Calculated properties

Compound & Space group & System & Theory & Result \\
\hline
monoclinic ScPd$_8$In$_2$ & C2/m & - & r2SCAN meta-GGA & field gradient Vzz (Sc) -0.18 ×10²¹ V/m²; field gradient's asymmetry (Sc) 0.60; quadrupole coupling size (Sc) 0.938 MHz; highest NQR line (Sc) 0.193 MHz; field gradient Vzz (In) -4.54 ×10²¹ V/m²; field gradient's asymmetry (In) 0.27 \\
full-Heusler Ru2CrAl & Fm-3m & - & r2SCAN meta-GGA & volume 13.1 Å³/atom \\
PaO(AsO4) & C2/c & - & r²SCAN + SOC & valence spin splitting 0.00 meV; valence spin splitting coefficient α 0.00 eV Å; conduction spin splitting 0.00 meV; conduction spin splitting coefficient α 0.00 eV Å \\
orthorhombic Mg$_2$Ag$_5$In$_5$ & Pmmm & - & r2SCAN meta-GGA & colour CIELAB (L*) 91; colour CIELAB (a*) -1; colour CIELAB (b*) 0.00; colour CIELAB (C*) 1 \\
tetragonal NiSbO$_4$ & I4$_1$md & 121Sb Mössbauer spectrum & r2SCAN meta-GGA & isomer shift against InSb (Sb) 7.90 mm/s; quadrupole coupling (Sb) 3.36 mm/s; field gradient Vzz (Sb) -7.66 ×10²¹ V/m²; field gradient's asymmetry (Sb) 0.63 \\
tetragonal MgCoRh$_2$ & P4/mmm & - & r2SCAN meta-GGA & absorption of a small sphere in water (400 to 700 nm) 13 μm²/μm³; absorption of a small sphere in water (700 to 1350 nm) 3.4 μm²/μm³ \\
tetragonal CaPd$_2$Zn$_2$ & I4/mmm & - & r2SCAN meta-GGA & absorption of a small sphere in water (400 to 700 nm) 27 μm²/μm³; absorption of a small sphere in water (700 to 1350 nm) 3.4 μm²/μm³ \\
Ti4C2As & Cmcm & - & r2SCAN meta-GGA & calculated band gap 0.00 eV \\
rhombohedral Sb$_8$S$_3$ & R$\bar{3}$m & 121Sb Mössbauer spectrum & r²SCAN+rVV10 & mean isomer shift against InSb -3.97 mm/s \\
orthorhombic Li$_5$CrCl$_8$ & Cmmm & - & r²SCAN+U & site moments (Cr) 2.75 μB \\
monoclinic KHAs$_2$O$_6$ & P2$_1$/c & - & r2SCAN meta-GGA & mean Bader basin volume (K) 20.7 Å³; mean Bader basin volume (H) 1.6 Å³; mean Bader basin volume (As) 6.8 Å³; mean Bader basin volume (O) 15.9 Å³ \\
CrPd2Pt8 & C2/m & - & r2SCAN meta-GGA & states at the Fermi level per eV per atom of its element (Cr 3d) 1.23; states at the Fermi level per eV per atom of its element (Pd 4d) 1.18; states at the Fermi level per eV per atom of its element (Pt 5d) 1.27 \\